Computed values

Q: What does PBEsol give for the (11-20) surface of BaCaNi4Ge2 [P-6m2] (6.1 Å film)?
A: The WF is 3.41 eV.

Q: What does N12 give for the (10-10) surface of YAu4Zn3 [R-3m] (5.1 Å film)?
A: The WF is 3.83 eV.

Q: What does r2SCAN+SOC give for the (10-10) surface of BaPd2Au [R-3m] (8.0 Å film)?
A: The WF is 3.63 eV.

Task: estimate the r2SCAN+SOC result for a (001)-oriented AuSbSn surface [P2_13, #198] (10.0 Å film).
Answer: WF 4.45 eV

Q: What does PBEsol give for a (311)-oriented Rh3W surface [Pm-3m, #221] (10.4 Å film)?
A: The WF is 4.65 eV.

Q: What does r2SCAN+SOC give for a (11-20)-oriented Ag2Ba surface [P6/mmm, #191] (12.0 Å film)?
A: The WF is 2.93 eV.

Task: estimate the r2SCAN result for the (100) surface of PdTe5 [P2/m] (15.3 Å film).
Answer: WF 4.87 eV

Task: estimate the r2SCAN result for a (001)-oriented Co5Ga6Mn surface [Immm, #71] (6.0 Å film) (remark: doubtful).
Answer: WF 4.72 eV

Q: What does PBEsol give for a (010)-oriented AgPt2Ru3 surface [Cm, #8] (4.1 Å film)?
A: The WF is 4.73 eV.

Task: estimate the optPBE-vdW result for a (11-20)-oriented Fe2LaSi surface [R-3m, #166] (8.1 Å film).
Answer: WF 3.81 eV

Q: What does HSE06 give for a (100) film of Ca2AgIn (about 10 Å thick ({110} on the underlying cubic axes))?
A: The WF is 3.12 eV.

Task: estimate the HSE06 result for a (111)-oriented In2Rh surface [Fm-3m, #225] (10.9 Å film).
Answer: WF 3.96 eV

Q: What does r2SCAN give for the (010) surface of Y6Sb5Se [C2/m] (19.2 Å film)?
A: The WF is 3.86 eV.

Q: What does r2SCAN give for a (100)-oriented CuGaPt4 surface [C2/m, #12] (11.0 Å film)?
A: The WF is 5.58 eV.

Q: What does r2SCAN+rVV10 give for a two-dimensional (2D) nanosheet of BiGaGeTe4 [C2/m, #12] (1 layer)?
A: The WF is 5.11 eV.

Q: What does r2SCAN give for a (100)-oriented GaIn3N6Sc2 surface [C2/m, #12] (9.6 Å film) (remark: doubtful)?
A: The WF is 4.16 eV.

Task: estimate the optB88-vdW result for the (10-10) surface of MgScGa [P63/mmc] (8.2 Å film).
Answer: WF 3.91 eV

Q: What does HSE06 give for the (11-20) surface of CoCuSn2 [P-6m2] (10.0 Å film) (remark: doubtful)?
A: The WF is 4.49 eV.

Task: estimate the r2SCAN result for a (100)-oriented Ca2Ga3Ni2 surface [C2/m, #12] (13.4 Å film).
Answer: WF 3.19 eV

Q: What does optB86b-vdW give for the (110) surface of MnAl [Pm-3m] (6.2 Å film)?
A: The WF is 4.81 eV.

Q: What does BEEF-vdW give for a (010)-oriented Au5Cu surface [Amm2, #38] (8.5 Å film)?
A: The WF is 5.18 eV.

Task: estimate the mBEEF result for a (110)-oriented Cu4NiRh surface [P4/mmm, #123] (3.6 Å film) (remark: doubtful).
Answer: WF 4.78 eV

Task: estimate the HSE06 result for a (010)-oriented Mo5Ti3 surface [C2/m, #12] (4.5 Å film).
Answer: WF 4.60 eV

Q: What does r2SCAN give for a (001)-oriented Mg2Pd4Sn3 surface [C2/m, #12] (9.1 Å film)?
A: The WF is 4.79 eV.

Q: What does PBEsol give for the (10-11) surface of D019 Ti3Sn [P63/mmc] (10.3 Å film)?
A: The WF is 3.54 eV.

Q: What does TASK give for a (110) film of TiAu2Al (about 9 Å thick, with Tl for the outermost Al)?
A: The WF is 3.89 eV.

Task: estimate the PBEsol result for a (001)-oriented Br6IrK2 surface [C2/m, #12] (11.9 Å film).
Answer: WF 5.78 eV

Q: What does HSEsol+SOC give for a (110)-oriented MoRhTaTi surface [F-43m, #216] (4.4 Å film)?
A: The WF is 4.45 eV.

Q: What does PBEsol give for a (110)-oriented Co3Hf2Zr surface [P4/mmm, #123] (8.8 Å film)?
A: The WF is 3.96 eV.

Task: estimate the r2SCAN result for the (100) surface of ZrNbN [P4/nmm] (4.9 Å film).
Answer: WF 3.18 eV

Task: estimate the PBEsol result for a (001)-oriented O2Ti5 surface [C2/c, #15] (8.0 Å film).
Answer: WF 3.11 eV

Q: What does r2SCAN+rVV10 give for a (10-10)-oriented Al2Co3Mo3 surface [R32, #155] (6.0 Å film)?
A: The WF is 4.62 eV.